formula & system & functional & remark & result \\
\hline
amorphous oxide of In and Ga in the atomic ratio 3:1 & Ga atom (bonded to 4 O; 2.20 Å from the defect) at an O vacancy holding two H (charge +2; as one H on metal and a hydroxyl; the missing O was bonded to 1 In and 2 Ga; nearest metals Ga at 1.7 Å, Ga at 2.2 Å, In at 2.4 Å, In at 3.2 Å and Ga at 3.4 Å) & LAK on r2SCAN geometries & such values missed their lab check; a learned potential made the glass; includes a lasting rearrangement of the glass & ⁷¹Ga C_Q 36.9 MHz \\
amorphous oxide of Ga and Zn in the atomic ratio 1:1 & Ga atom (with a share of the trapped electrons; neighbours O at 1.88, 1.91 and 2.00 Å; nearest metal Zn at 2.38 Å; 1.34 Å from the defect) at an O vacancy holding one H (charge -1; as H on metal; the missing O was bonded to 2 Ga and 2 Zn; nearest metals Ga at 1.3 Å, Zn at 1.8 Å, Zn at 2.1 Å, Zn at 3.2 Å and Zn at 3.4 Å) & r2SCAN meta-GGA & such values missed their lab check; a learned potential made the glass; metals trap two of the electrons, and in HSE06 such forms are almost never as stable as charge +1 & ⁷¹Ga C_Q -26.0 MHz; EFG asymmetry parameter η 0.55 \\
am-Ga2O3 & Ga atom (bonded to 4 O; 3.67 Å from the defect) at interstitial H (charge +1; as a hydroxyl; nearest metals Ga at 2.4 Å, Ga at 2.5 Å, Ga at 2.7 Å, Ga at 3.1 Å and Ga at 3.3 Å) & HSE06 on r2SCAN geometries & such values missed their lab check; a learned potential made the glass; includes a lasting rearrangement of the glass; the sign means little, as η is near 1 & ⁷¹Ga C_Q 23.0 MHz \\
amorphous InGaZnO4 & Ga atom (bonded to 4 O; 3.81 Å from the defect) at an O vacancy (charge 0; the missing O was bonded to 2 Ga and 1 Zn; nearest metals Ga at 2.3 Å, Zn at 2.7 Å, Ga at 3.1 Å, Ga at 3.2 Å and Zn at 3.5 Å) & HSE06 on r2SCAN geometries & such values missed their lab check; a learned potential made the glass; includes a lasting rearrangement of the glass & ⁷¹Ga C_Q 11.8 MHz \\
amorphous In-Ga oxide (In:Ga = 1:5) & Ga atom (bonded to 4 O; 3.78 Å from the defect) at an O vacancy holding one H (charge -1; as H on metal; the missing O was bonded to 3 Ga; nearest metals Ga at 1.6 Å, In at 1.8 Å, Ga at 2.1 Å, Ga at 3.1 Å and Ga at 3.4 Å) & HSE06 on r2SCAN geometries & such values missed their lab check; a learned potential made the glass; metals trap two of the electrons, and in HSE06 such forms are almost never as stable as charge +1 & ⁷¹Ga C_Q -17.6 MHz \\
amorphous indium gallium zinc oxide with an atomic ratio of In:Ga:Zn = 1:4:1 & Ga atom (bonded to 4 O; 3.20 Å from the defect) at an O vacancy (charge 0; the missing O was bonded to 3 Ga; nearest metals Ga at 1.6 Å, Ga at 1.7 Å, Ga at 2.4 Å, Ga at 2.8 Å and Ga at 3.2 Å) & HSE06 on r2SCAN geometries & such values missed their lab check; a learned potential made the glass; the sign means little, as η is near 1 & ⁷¹Ga C_Q 20.4 MHz \\
amorphous oxide of Ga and Zn in the atomic ratio 1:5 & Ga atom (bonded to 4 O; 3.27 Å from the defect) at interstitial H (charge -1; as H on metal; nearest metals Zn at 1.7 Å, Zn at 2.0 Å, Zn at 2.2 Å, Zn at 3.0 Å and Ga at 3.2 Å) & HSE06 on r2SCAN geometries & such values missed their lab check; a learned potential made the glass; usually not the lowest form at this charge & ⁷¹Ga C_Q 16.8 MHz \\
amorphous indium gallium zinc oxide with an atomic ratio of In:Ga:Zn = 4:2:3 & Ga atom (bonded to 5 O; to 4 O without the defect; 3.50 Å from the defect) at an O vacancy (charge +2; the missing O was bonded to 4 In; nearest metals In at 2.3 Å, In at 2.3 Å, In at 2.6 Å, In at 2.6 Å and In at 3.3 Å) & LAK on r2SCAN geometries & such values missed their lab check; a learned potential made the glass & ⁷¹Ga C_Q -23.7 MHz \\
amorphous indium gallium zinc oxide with an atomic ratio of In:Ga:Zn = 1:1:2 & Ga atom (bonded to 4 O at 1.78 to 1.90 Å), sample 1, generated by quenching, no defect introduced & HSE06 on r2SCAN geometries & such values missed their lab check; a learned potential made the glass & ⁷¹Ga C_Q -23.8 MHz \\
amorphous indium gallium zinc oxide with an atomic ratio of In:Ga:Zn = 1:2:1 & Ga atom (bonded to 4 O at 1.77 to 1.90 Å), sample 4, generated by quenching, no defect introduced & r2SCAN meta-GGA & such values missed their lab check; a learned potential made the glass & ⁷¹Ga C_Q 24.4 MHz; EFG asymmetry parameter η 0.67 \\
amorphous oxide of Ga and Zn in the atomic ratio 5:1 & Ga atom (bonded to 4 O at 1.83 to 1.86 Å) (the lower in coupling of 2 such), sample 2, generated by quenching, no defect introduced & HSE06 on r2SCAN geometries & such values missed their lab check; a learned potential made the glass & ⁷¹Ga C_Q 9.7 MHz \\
amorphous In-Ga-Zn oxide (In:Ga:Zn = 2:3:1) & Ga atom (bonded to 4 O; 2.49 Å from the defect) at interstitial H (charge -1; as H on metal; nearest metals Ga at 1.6 Å, Zn at 1.7 Å, Ga at 2.5 Å, Ga at 3.0 Å and In at 3.0 Å) & LAK on r2SCAN geometries & such values missed their lab check; a learned potential made the glass; usually not the lowest form at this charge; includes a lasting rearrangement of the glass; the sign means little, as η is near 1 & ⁷¹Ga C_Q -20.7 MHz \\
amorphous oxide of In and Ga in the atomic ratio 1:2 & Ga atom (bonded to 4 O; 3.20 Å from the defect) at interstitial H (charge -1; as H on metal; nearest metals Ga at 1.5 Å, In at 3.0 Å, In at 3.0 Å, Ga at 3.1 Å and Ga at 3.2 Å) & r2SCAN meta-GGA & such values missed their lab check; a learned potential made the glass; usually not the lowest form at this charge & ⁷¹Ga C_Q 15.3 MHz; EFG asymmetry parameter η 0.27 \\
amorphous oxide of In and Ga in the atomic ratio 1:1 & Ga atom (bonded to 4 O; 3.91 Å from the defect) at an O vacancy holding two H (charge +2; as one H on metal and a hydroxyl; the missing O was bonded to 1 In and 2 Ga; nearest metals Ga at 1.8 Å, Ga at 1.9 Å, In at 2.4 Å, Ga at 3.4 Å and In at 3.8 Å) & LAK on r2SCAN geometries & such values missed their lab check; a learned potential made the glass & ⁷¹Ga C_Q 24.9 MHz \\
amorphous indium gallium zinc oxide with an atomic ratio of In:Ga:Zn = 5:1:6 & Ga atom (bonded to 4 O at 1.84 to 1.88 Å), sample 4, generated by quenching, no defect introduced & LAK on r2SCAN geometries & such values missed their lab check; a learned potential made the glass & ⁷¹Ga C_Q -12.4 MHz \\
amorphous indium gallium zinc oxide with an atomic ratio of In:Ga:Zn = 1:3:2 & Ga atom (with a share of the trapped electrons; neighbours O at 1.89, 1.91, 2.04 and 2.10 Å; nearest metal Ga at 2.45 Å; 2.42 Å from the defect) at interstitial H (charge -1; as a hydroxyl; nearest metals Ga at 2.4 Å, Zn at 2.7 Å, Ga at 2.9 Å, In at 3.1 Å and In at 3.2 Å) & r2SCAN meta-GGA & such values missed their lab check; a learned potential made the glass; metals trap two of the electrons, and in HSE06 such forms are almost never as stable as charge +1; includes a lasting rearrangement of the glass & ⁷¹Ga C_Q -18.4 MHz; EFG asymmetry parameter η 0.66 \\
amorphous indium gallium zinc oxide with an atomic ratio of In:Ga:Zn = 2:1:1 & Ga atom (bonded to 4 O; 3.59 Å from the defect) at an O vacancy holding two H (charge 0; as two H on metals; the missing O was bonded to 3 In and 1 Zn; nearest metals In at 2.0 Å, In at 2.2 Å, In at 2.3 Å, Zn at 3.1 Å and Ga at 3.6 Å) & LAK on r2SCAN geometries & such values missed their lab check; a learned potential made the glass & ⁷¹Ga C_Q -8.3 MHz \\
amorphous indium gallium zinc oxide with an atomic ratio of In:Ga:Zn = 1:1:4 & Ga atom (bonded to 4 O; 3.79 Å from the defect) at an O vacancy (charge +2; the missing O was bonded to 1 In, 1 Ga and 2 Zn; nearest metals Ga at 2.0 Å, Zn at 2.1 Å, Zn at 2.6 Å, In at 2.7 Å and Zn at 3.2 Å) & HSE06 on r2SCAN geometries & such values missed their lab check; a learned potential made the glass; includes a lasting rearrangement of the glass & ⁷¹Ga C_Q 22.0 MHz \\
amorphous indium gallium zinc oxide with an atomic ratio of In:Ga:Zn = 4:1:1 & Ga atom (bonded to 5 O at 1.84 to 2.24 Å), sample 2, generated by quenching, no defect introduced & r2SCAN meta-GGA & such values missed their lab check; a learned potential made the glass & ⁷¹Ga C_Q 16.7 MHz; EFG asymmetry parameter η 0.50 \\
amorphous oxide of Ga and Zn in the atomic ratio 2:1 & Ga atom (with a share of the trapped electrons; neighbours O at 1.86, 1.91, 2.05 and 2.08 Å; nearest metal Zn at 2.35 Å; 1.82 Å from the defect) at an O vacancy (charge 0; the missing O was bonded to 1 Ga and 2 Zn; nearest metals Zn at 1.3 Å, Ga at 1.8 Å, Zn at 2.8 Å, Ga at 3.0 Å and Zn at 3.1 Å) & LAK on r2SCAN geometries & such values missed their lab check; a learned potential made the glass; includes a lasting rearrangement of the glass; the sign means little, as η is near 1 & ⁷¹Ga C_Q -16.3 MHz; EFG asymmetry parameter η 0.90 \\